Task: estimate the hybrid DFT (HSE06) result for AlAsO₃ (space group #62).
Answer: calculated E_g 4.9 eV

Q: What does DD-RSH-CAM with spin-orbit coupling give for Sb2OF8 (space group C2/c)?
A: The calculated E_g is 8.3 eV.

Q: What does DFT (r2SCAN) give for ScFe₄Al₈ (space group #139)?
A: The calculated E_g is 0.0 eV.

Q: What does hybrid DFT (HSE06) give for Y₁₇CrZr₆O₃₆ (space group #1)?
A: The calculated E_g is 1.4 eV.

Task: estimate the DFT (r2SCAN) result for CoGa₂ (space group #70).
Answer: calculated E_g 0.0 eV

Task: estimate the hybrid DFT (HSE06) result for K₂ZnO₂ (space group #72).
Answer: calculated E_g 3.8 eV

Q: What does r2SCAN+U+rVV10 give for Mn₃PdO₈ (space group #166)?
A: The calculated E_g is 1.8 eV.

Q: What does hybrid DFT (HSE06) give for Bi₈Ge₇RuTe₂₀ (space group #8)?
A: The calculated E_g is 0.8 eV.